First-principles data

Np3Se4 (neptunium selenide) (space group I-43d, no. 220) was studied in AM05, where its mean density of states in a window of roughly ±0.4 eV centred on EF equals 2.646 states/eV per atom, its spin polarisation of the electronic states near the Fermi level equals 93.60 % and its highest spin moment of any atom equals 4.058 μB.
Within GGA-PBEsol, a Pt-on-Ir substitution in SrIr2O6 (strontium iridium oxide) (space group P-31m, no. 162) (1 in 6) is found to have a mean density of states in a window of roughly ±0.4 eV centred on EF of 0.672 states/eV per atom, a spin polarisation of the electronic states near the Fermi level of -2.38 % and a highest spin moment of any atom of 0.597 μB.
Within HSE12s, IrCoNi2Al4 intermetallic (space group I4mm, no. 107) is found to have a mean density of states in a window of roughly ±0.4 eV centred on EF of 0.267 states/eV per atom.
La2Al2Ge (space group Cmcm) was studied in GGA-PBEsol, where its mean density of states in a window of roughly ±0.4 eV centred on EF equals 0.672 states/eV per atom.
A neutral Co monovacancy in Co2Hf3Si4 (cobalt hafnium silicide) (space group C2/m, no. 12) (27-atom cell) was studied in r²SCAN, where its mean density of states in a window of roughly ±0.4 eV centred on EF equals 0.489 states/eV per atom.
Within r²SCAN, Ag substituting for Pb in PbRu2ZrO6 (space group R3) (1 in 4) is found to have a mean density of states in a window of roughly ±0.4 eV centred on EF of 0.392 states/eV per atom, a spin polarisation of the electronic states near the Fermi level of -77.93 %, a total magnetization of the cell of 9 μB and a highest spin moment of any atom of 0.786 μB.
Within GGA-PBEsol, TaMn2Co3 (space group Cmmm) is found to have a mean density of states in a window of roughly ±0.4 eV centred on EF of 0.620 states/eV per atom, a spin polarisation of the electronic states near the Fermi level of 26.56 %, an isotropic shear modulus μ (Hill approximation) of 96.60 GPa, a modulus of elasticity (Hill average) of 251.0 GPa, a highest spin moment of any atom of 3.166 μB and a polycrystalline Poisson's ratio ν (Hill average) of 0.299.
A neutral Ti-on-Sn antisite in Ti2NbSn (space group Fm-3m) (32-atom cell) was studied in r2SCAN-L, where its mean density of states in a window of roughly ±0.4 eV centred on EF equals 0.968 states/eV per atom.
ordered Zr2Al0.25In0.75 (space group Imm2, no. 44) was studied in r2SCAN+SOC, where its mean density of states in a window of roughly ±0.4 eV centred on EF equals 0.920 states/eV per atom.
Within HSE, a Zr-on-Sc substitution in ScNi4As2 (scandium nickel arsenide) (space group P42/mnm, no. 136) (1 in 4) is found to have a mean density of states in a window of roughly ±0.4 eV centred on EF of 0.493 states/eV per atom.
A neutral Fe monovacancy in Fe2Co5Si (iron cobalt silicide) (space group Pbam, no. 55) (32-atom cell) was studied in HISS, where its mean density of states in a window of roughly ±0.4 eV centred on EF equals 0.229 states/eV per atom, its spin polarisation of the electronic states near the Fermi level equals -0.64 %, its total magnetization of the cell equals 56.19 μB and its highest spin moment of any atom equals 3.372 μB.
Within DFT-LDA, Ti2WMoTe8 (titanium tungsten molybdenum telluride) (space group P-6m2, no. 187) is found to have a mean density of states in a window of roughly ±0.4 eV centred on EF of 0.415 states/eV per atom.
PdPt3Au2Zn2 intermetallic (space group I4mm, no. 107) was studied in r2SCAN+SOC, where its mean density of states in a window of roughly ±0.4 eV centred on EF equals 0.392 states/eV per atom.
Within GGA-PBEsol, a neutral native Cu interstitial in Cu4GaP10 (copper gallium phosphide) (space group R3m, no. 160) (30-atom cell) is found to have a mean density of states in a window of roughly ±0.4 eV centred on EF of 0.222 states/eV per atom.
A Cu-on-Al substitution in NiAs-type AlAs (16.7% Cu) was studied in DFT-LDA, where its mean density of states in a window of roughly ±0.4 eV centred on EF equals 0.380 states/eV per atom.
Within mBEEF, a neutral S vacancy (next to 2 Re and 1 V) in V2ReMoS8 (space group Pmm2) (24-atom cell) is found to have a mean density of states in a window of roughly ±0.4 eV centred on EF of 0.372 states/eV per atom.
Within LDA (VWN), Ni3Zn3Ga intermetallic (space group R-3m, no. 166) is found to have a mean density of states in a window of roughly ±0.4 eV centred on EF of 0.422 states/eV per atom.
Within HISS, As substituting for Ge in La2Cu2GeSn (space group P-6m2) (1 in 4) is found to have a mean density of states in a window of roughly ±0.4 eV centred on EF of 0.391 states/eV per atom.
Within HSE, a neutral Si-on-Zr antisite defect in Al2Zr2Si2C5 (space group R-3m, no. 166) (33-atom cell) is found to have a mean density of states in a window of roughly ±0.4 eV centred on EF of 0.124 states/eV per atom.
A La-on-Ba substitution in BaCuN (barium copper nitride) (space group P42/mmc, no. 131) (1 in 8) was studied in GGA-PBEsol, where its mean density of states in a window of roughly ±0.4 eV centred on EF equals 0.224 states/eV per atom.
Within r²SCAN, Ni5Si2 (nickel silicide) (space group Cccm, no. 66) is found to have a mean density of states in a window of roughly ±0.4 eV centred on EF of 0.571 states/eV per atom.
Within GGA-PBEsol, Y2RuFeSi2 (yttrium ruthenium iron silicide) (space group P-4m2, no. 115) is found to have a mean density of states in a window of roughly ±0.4 eV centred on EF of 0.858 states/eV per atom.
A neutral Nb-on-Ti antisite defect (site 2 of 2) in Ti4NbMo3C4 (titanium niobium molybdenum carbide) (space group R3m, no. 160) (24-atom cell) was studied in GGA-PBEsol, where its mean density of states in a window of roughly ±0.4 eV centred on EF equals 0.771 states/eV per atom.
A Mn-on-Fe substitution in CsCl-type FeSi (1 in 16) was studied in GGA-PBEsol (remark: doubtful: the average over energy may be far from the value at the Fermi level itself, and can even change the other way), where its mean density of states in a window of roughly ±0.4 eV centred on EF equals 0.257 states/eV per atom.
Within HSE, a neutral C monovacancy (site 3 of 4) in Ta2TiC3 (tantalum titanium carbide) (space group P-3m1, no. 164) (48-atom cell) is found to have a mean density of states in a window of roughly ±0.4 eV centred on EF of 0.254 states/eV per atom.
A Te-on-Se substitution in AgCu8Se6 (silver copper selenide) (space group R-3, no. 148) (1 in 12) was studied in r²SCAN, where its mean density of states in a window of roughly ±0.4 eV centred on EF equals 0.532 states/eV per atom.
Within GGA-PBEsol, TiMoAl6 intermetallic (space group P4/mmm, no. 123) is found to have a mean density of states in a window of roughly ±0.4 eV centred on EF of 0.390 states/eV per atom.
Within r²SCAN, CoWP2 (cobalt tungsten phosphide) (space group P63/mmc, no. 194) is found to have a mean density of states in a window of roughly ±0.4 eV centred on EF of 0.388 states/eV per atom.
Within GGA-PBEsol, Mo substituting for Hf (13-fold site) in Hf3Cu (space group P4/mmm) (1 in 24) is found to have a mean density of states in a window of roughly ±0.4 eV centred on EF of 0.891 states/eV per atom.
Within DFT-LDA, Fe15PdB8 (iron palladium boride) (space group Imm2, no. 44) is found to have a mean density of states in a window of roughly ±0.4 eV centred on EF of 0.942 states/eV per atom, a spin polarisation of the electronic states near the Fermi level of -12.13 % and a highest spin moment of any atom of 1.906 μB.
A neutral Ni monovacancy (7-fold site) in Ca3Pt2Ni7 intermetallic (space group R-3m, no. 166) (36-atom cell) was studied in HSE, where its mean density of states in a window of roughly ±0.4 eV centred on EF equals 0.287 states/eV per atom, its spin polarisation of the electronic states near the Fermi level equals -17.42 %, its total magnetization of the cell equals 9.998 μB and its highest spin moment of any atom equals 0.840 μB.
A Pt-on-Pd substitution in Nb6VPd intermetallic (space group I4/mmm, no. 139) (1 in 4) was studied in GGA-PBEsol, where its mean density of states in a window of roughly ±0.4 eV centred on EF equals 1.000 states/eV per atom.